{"formula": "a-In-Ga-O (cation ratio In:Ga = 1:5)", "case": "O atom (bonded to 3 Ga at 1.82 to 1.96 Å), defect-free, quenched sample 3", "xc": "r2SCAN with semicore states", "remark": "such values missed their lab check; a learned potential made the glass", "¹⁷O NMR quadrupolar coupling parameter C_Q [MHz]": 5.01}
{"formula": "reaction cyclo[C(CH3)(CHC(CH3)(O))OSi]* → SiC(CH3)(CHC(CH3)(O))(O)* on Rh(100)", "xc": "harmonic transition-state theory on RPBE//rev-vdW-DF2", "remark": "further bonds break past the saddle", "log10(kf/s⁻¹) at 200 °C": -11.1, "log10(kf/s⁻¹) at 300 °C": -7.0, "log10(kf/s⁻¹) at 400 °C": -4.1, "log₁₀ of the backward rate constant kb (s⁻¹) at 300 °C": 8.5}
{"formula": "hydroxylated (101) face of α-cristobalite SiO2 with 4.9 OH nm⁻² present as single silanols", "case": "band of the Si-O stretch of OH bonded to Si (mixed with the bend of OH bonded to Si; motion of the slab's own bonds; 5 modes per cell) at the reacting site before the step O-H* + SiH3(NiPr2) → O-SiH3* + HNiPr2, 1.6 nm² cell", "xc": "PBEsol", "average length of the stretching bonds [Å]": 1.641}
{"formula": "the reaction CH3CCHCCH2* → CH3CCHCCH* + H* on Sc/Si-terminated ScSi(010) (axes c < a < b)", "xc": "rev-vdW-DF2", "r(C···H) of the scissile bond in the transition structure [Å]": 1.88, "ν_imag of the transition state (magnitude, slab frozen) [cm-1]": 770, "Bader charge on the adsorbate in the transition state (net) [e]": -2.48, "ZPE correction to the forward barrier [eV]": -0.14}
{"formula": "an extra Cl atom in amorphous W64B20N16", "case": "in one cell, at the highest saddle of the easiest endless path, with nearby atoms W 2.22, W 2.27, W 2.28, W 2.42, W 2.62 Å away, without zero-point energy", "xc": "r²SCAN", "remark": "not checked against measurements; a most stable site has a host atom moved to another place, and a lower one may have been missed; for H in metallic glasses such barriers are mostly above the measured ones; a learned potential made the glass", "diffusion energy barrier [eV]": 4.13}
{"formula": "bare Ni(111)", "case": "ordered monolayer of the thiol C11H24S (R-SH → RS* + ½ H2, R = undecyl)", "xc": "rev-vdW-DF2", "remark": "this kind of calculation missed its lab check", "packing density with the lowest energy per molecule among 3.85, 4.81 and 5.5 [molecules/nm²]": 4.81}
{"formula": "otherwise clean (110)-oriented GaAs surface", "case": "reaction H* + H* → H2(g) (recombinative desorption) at two top atoms that face each other across a trough (Ga-H and As-H), 1.35 nm² cell", "xc": "ωB97M-V//r2SCAN+rVV10", "remark": "r2SCAN+rVV10 missed its lab check on barriers", "activation energy [eV]": 1.02, "Eb,rev referenced to the adsorbed products [eV]": 1.32}
{"formula": "reaction Al(CH3)3* → Al(CH3)2* + CH3* on Al/Ir-terminated IrAl(110) precovered with 7.8 CH3 per nm²", "case": "1.02 nm² cell", "xc": "RPBE//rev-vdW-DF2", "remark": "the surface itself rearranges; the layer rearranges into a higher form than its reference, and a lower one may exist; getting through the layer probably has a higher barrier; no saddle was found on the path", "barrier along the proposed path, relative to the gas-phase reactant [eV]": 3.25}
{"formula": "diamond cubic Si", "sg": "#227", "case": "(S_Si–Ga_Si) defect complex, net spin 0 μB at charge +1 and 1 μB at charge 0", "xc": "r2SCAN + one-dimensional multiphonon theory with HSE06 coupling", "remark": "from an extrapolated curve; other routes probably dominate; such values missed their lab check badly, and real capture can be far faster", "electron trapping cross-section at 300 K, direct multiphonon mechanism, trap charge +1 before capture [cm²]": 1.1e-14}
{"formula": "amorphous Ta2O5 between TiN(001) electrodes", "case": "model's 20 Ta atoms bonded to six O in the amorphous Ta2O5 in a stack", "xc": "PBEsol on r2SCAN geometries", "remark": "atoms' shifts narrowly missed their lab check; one small model of the interface; the shift's zero is unsure by a few tenths of an eV", "mean Ta 4f initial-state CLS with respect to the average line position 3–5.5 Å from the metal in a-Ta2O5 [eV]": 0.11, "lowest tantalum 4f core-level binding-energy shift (initial state) from the average over the amorphous Ta2O5 region 3 to 5.5 Å from the metal [eV]": -0.17, "highest Ta 4f binding energy shift in the initial-state approximation, relative to the average binding energy in amorphous Ta2O5 at 3–5.5 Å from the metal [eV]": 0.62}
{"formula": "SiH2I2* → SiH2I* + I* step on Si-terminated CoSi2(111) at a CO precoverage of 3.6 nm⁻²", "case": "1.12 nm² cell", "xc": "harmonic transition-state theory on optB88-vdW//rev-vdW-DF2", "remark": "the same calculation in rev-vdW-DF2 missed its lab check on clean surfaces' barriers", "log10(kf/s⁻¹) at 200 °C": 7.3, "log10(kf/s⁻¹) at 300 °C": 8.1, "log10(kf/s⁻¹) at 400 °C": 8.7, "300 °C reverse rate constant per site at unit coverages, log10(k/s⁻¹)": 3.8}
{"formula": "a-In-Zn-O (cation ratio In:Zn = 5:1)", "case": "O atom (of a hydroxyl; neighbours In at 2.18 Å (which has 6 O), In at 2.29 Å (6 O), In at 2.56 Å (6 O); H at 0.975 Å; 0.97 Å from the defect) at interstitial H (charge +1; as a hydroxyl; nearest metals Zn at 2.5 Å, In at 2.6 Å, In at 2.7 Å, In at 2.9 Å and In at 3.1 Å), 1 eV broadening, energy scale calibrated to ZnO's measured peak", "xc": "LAK with a full core hole on r2SCAN geometries", "remark": "such values missed their lab check; a learned potential made the glass", "X-ray absorption onset E_onset at the O K edge (0.25 Mb criterion) [eV]": 533.46, "O K-edge XAS centroid (528–548 eV) [eV]": 539.32, "1st peak energy in O K-XANES (of 3 peaks) [eV]": 535.0, "O K-edge photoabsorption peak location (no. 2 of 3) [eV]": 538.0, "hν at O K-edge XAS peak 3 of 3 [eV]": 544.8}